Q: What does r²SCAN give for La5Al5Sn [P-6m2]?
A: The computed SOC-corrected band gap is 0.00 eV.

Task: estimate the r²SCAN+rVV10 result for Cs2Ga2P2S9 [Pmn21, #31].
Answer: ΔHf -0.9 eV/atom

Q: What does r²SCAN+U give for CCrNaO7P [P21, #4]?
A: The Cr magnetic moment is 1.73 μB.

Q: What does r²SCAN give for CN2Ta6 [P-31m, #162] (remark: metallic, and in good metals electrons carry most of the heat)?
A: The κe (Wiedemann–Franz, 300 K) is 27 W/(m·K), the B/G is 2.12, the longitudinal wave velocity is 5.58 km/s, the transverse speed of sound is 3.00 km/s, the average sound velocity is 3.35 km/s, the Debye temperature (ΘD) is 420 K and the minimum lattice thermal conductivity κ_min is 1.1 W/(m·K).

Task: estimate the HSE06 result for Ba2Cl6Pd [P21/c, #14].
Answer: computed bandgap 3.3 eV

Task: estimate the r²SCAN result for BrNaO2 [P21/c, #14].
Answer: B/G 1.93, longitudinal wave velocity 3.23 km/s, transverse speed of sound 1.79 km/s, average sound velocity 2.00 km/s, Debye temperature (ΘD) 231 K and minimum lattice thermal conductivity κ_min 0.58 W/(m·K)

Task: estimate the r²SCAN result for GaNb6V [Pm-3, #200].
Answer: ΔHf -0.1 eV/atom

Task: estimate the r²SCAN result for IrNbNi2 [Cmcm, #63].
Answer: ħω_p 2.24 eV, √⟨v_F²⟩ 2.50 ×10⁵ m/s, electrical resistivity times electron MFP 31.9 ×10⁻¹⁶ Ω m², lowest free-carrier plasma energy 2.08 eV, maximum plasma frequency 2.38 eV and ρ0λ along the best axis 21.6 ×10⁻¹⁶ Ω m²